- BaGa4O7 (C2/c): DFT-r2SCAN lattice thermal conductivity along the most conductive direction at room temperature (BTE, r2SCAN) 6.18 W m-1 K-1
- CdSb2 (Pna21): r2SCAN+rVV10 lattice thermal conductivity along the most conductive direction at room temperature (BTE, r2SCAN) 3.15 W m-1 K-1
- ordered Sn0.5Ge0.5S (P21/c), temperature: 300: r2SCAN+rVV10 lattice thermal conductivity along the most conductive direction at room temperature (BTE, r2SCAN) 3.37 W m-1 K-1, direction-averaged phonon thermal conductivity of the isotopically pure crystal at room temperature from the Boltzmann transport equation with r2SCAN 2.15 W m-1 K-1, four-phonon scattering rate of heat-carrying phonons normalized to their total rate at room temperature (Boltzmann equation, r2SCAN functional) 7.9 %, κ-weighted median phonon MFP (r2SCAN, BTE, 300 K) 23.7 nm, κ_ph,a (300 K, r2SCAN BTE) 2.46 W m-1 K-1, κ_L along b at room temperature (r2SCAN, phonon BTE) 1.18 W m-1 K-1
- Cs2Cd3Te4 (Ibam), temperature: 300: r2SCAN+rVV10 lattice thermal conductivity along the most conductive direction at room temperature (BTE, r2SCAN) 0.60 W m-1 K-1, direction-averaged phonon thermal conductivity of the isotopically pure crystal at room temperature from the Boltzmann transport equation with r2SCAN 0.54 W m-1 K-1, four-phonon scattering rate of heat-carrying phonons normalized to their total rate at room temperature (Boltzmann equation, r2SCAN functional) 14.0 %, κ-weighted median phonon MFP (r2SCAN, BTE, 300 K) 12.7 nm, κ_ph,a (300 K, r2SCAN BTE) 0.56 W m-1 K-1, κ_L along b at room temperature (r2SCAN, phonon BTE) 0.60 W m-1 K-1
- CsGe (P-43n), temperature: 300: DFT-r2SCAN lattice thermal conductivity along the most conductive direction at room temperature (BTE, r2SCAN) 0.32 W m-1 K-1, direction-averaged phonon thermal conductivity of the isotopically pure crystal at room temperature from the Boltzmann transport equation with r2SCAN 0.32 W m-1 K-1, four-phonon scattering rate of heat-carrying phonons normalized to their total rate at room temperature (Boltzmann equation, r2SCAN functional) 7.8 %, κ-weighted median phonon MFP (r2SCAN, BTE, 300 K) 23.2 nm, κ_ph,a (300 K, r2SCAN BTE) 0.32 W m-1 K-1, κ_L along b at room temperature (r2SCAN, phonon BTE) 0.32 W m-1 K-1
- AlMoO4 (C2/m), temperature: 300: DFT-r2SCAN lattice thermal conductivity along the most conductive direction at room temperature (BTE, r2SCAN) 36.08 W m-1 K-1, direction-averaged phonon thermal conductivity of the isotopically pure crystal at room temperature from the Boltzmann transport equation with r2SCAN 27.56 W m-1 K-1, four-phonon scattering rate of heat-carrying phonons normalized to their total rate at room temperature (Boltzmann equation, r2SCAN functional) 2.9 %, κ-weighted median phonon MFP (r2SCAN, BTE, 300 K) 41.2 nm, κ_ph,a (300 K, r2SCAN BTE) 21.39 W m-1 K-1, κ_L along b at room temperature (r2SCAN, phonon BTE) 36.08 W m-1 K-1
- Cu2MnS2 (C2), temperature: 300: DFT-r2SCAN (remark: without scattering by spins) lattice thermal conductivity along the most conductive direction at room temperature (BTE, r2SCAN) 1.30 W m-1 K-1, direction-averaged phonon thermal conductivity of the isotopically pure crystal at room temperature from the Boltzmann transport equation with r2SCAN 1.18 W m-1 K-1, κ_ph,a (300 K, r2SCAN BTE) 1.29 W m-1 K-1, κ_L along b at room temperature (r2SCAN, phonon BTE) 1.30 W m-1 K-1, c-axis lattice thermal conductivity at room temperature from the Boltzmann transport equation with r2SCAN 0.93 W m-1 K-1
- Ga3AsS3 (R3m), temperature: 300: r2SCAN+rVV10 lattice thermal conductivity along the most conductive direction at room temperature (BTE, r2SCAN) 15.12 W m-1 K-1, direction-averaged phonon thermal conductivity of the isotopically pure crystal at room temperature from the Boltzmann transport equation with r2SCAN 14.31 W m-1 K-1, four-phonon scattering rate of heat-carrying phonons normalized to their total rate at room temperature (Boltzmann equation, r2SCAN functional) 6.5 %, κ-weighted median phonon MFP (r2SCAN, BTE, 300 K) 91.4 nm, κ_ph,a (300 K, r2SCAN BTE) 13.46 W m-1 K-1, κ_L along b at room temperature (r2SCAN, phonon BTE) 13.46 W m-1 K-1